IrAu2Sn4 (C2/m) by r2SCAN => Bader partial charge averaged over Ir sites -1.08 e, Bader partial charge averaged over Au sites -0.81 e, Bader partial charge averaged over Sn sites 0.67 e
Sn5MgCa (Cmmm) by r2SCAN => Bader partial charge averaged over Ca sites 1.33 e, Bader partial charge averaged over Mg sites 1.48 e, Bader partial charge averaged over Sn sites -0.56 e
BaCa2Pt (Cmcm) by r2SCAN => Bader partial charge averaged over Ba sites 0.86 e, Bader partial charge averaged over Ca sites 0.89 e, Bader partial charge averaged over Pt sites -2.63 e
Co5CaAs3 (Cmcm) by r2SCAN => Bader partial charge averaged over Ca sites 1.43 e, Bader partial charge averaged over Co sites 0.07 e, Bader partial charge averaged over As sites -0.60 e
C20H12B2Br2 (P21/c) by r2SCAN+rVV10 => Bader partial charge averaged over C sites -0.17 e, Bader partial charge averaged over H sites 0.05 e, Bader partial charge averaged over B sites 1.98 e, Bader partial charge averaged over Br sites -0.64 e
CsRbHfO3 (C2/c) by r2SCAN => Bader partial charge averaged over Cs sites 0.84 e, Bader partial charge averaged over Rb sites 0.83 e, Bader partial charge averaged over Hf sites 2.54 e, Bader partial charge averaged over O sites -1.40 e
AcHI2 (R3m) by r2SCAN+rVV10 => Bader partial charge averaged over Ac sites 1.99 e, Bader partial charge averaged over H sites -0.67 e, Bader partial charge averaged over I sites -0.66 e
Li3PaTi2Te6 (C2/m) by r2SCAN+rVV10 => Bader partial charge averaged over Li sites 0.90 e, Bader partial charge averaged over Pa sites 1.83 e, Bader partial charge averaged over Ti sites 1.35 e, Bader partial charge averaged over Te sites -1.20 e